crystal & space group & system & functional & remark & result \\
\hline
LaCuOS & P4/nmm & +1% biaxial strain parallel to (001) & PBEsol & - & static ε_r 21.8 \\
Nb4AsP3 & C2 & +2.4% biaxial strain in the (001) plane & r²SCAN & - & lattice parameter a 4.878 Å; b-axis length 11.79 Å; unit cell dimension c 4.715 Å; mass per unit volume 6.606 g/cc; avg. NN distance r_NN 2.550 Å; minimum distance from Nb to its nearest neighbors 2.534 Å \\
Ba2FeTaO6 & P4/mmm & - & HSEsol & not the ground state & largest atomic spin magnetic moment 4.225 μB \\
SnO & Pmn21 & - & LDA & doubtful: it includes the strain energy of another functional's geometry & energy relative to the Cmce phase -37.84 meV per atom \\